InGaSb2 (P3m1) / PET-MAD-S 1.6 (machine-learned potential) / mean atomic volume: 32.0 Å3/atom